DFT results

DFT-PBEsol gives Mg1 S2 Sr1 in Pmmn a formation energy per atom of -1.75 eV atom⁻¹. r2SCAN+SOC gives Al3 Mo4 in Fmmm (remark: doubtful: it includes the strain energy of another functional's geometry) a formation energy per atom of -0.13 eV atom⁻¹. DFT-HSE06 gives H5 Sc1 Sn1 in Immm (remark: doubtful: it includes the strain energy of another functional's geometry) a formation energy per atom of 0.12 eV atom⁻¹. MACE-MPA-0 (machine-learned potential) predicts that In2Sc3Ga2As7 in I4mm has a formation energy per atom of -0.54 eV atom⁻¹.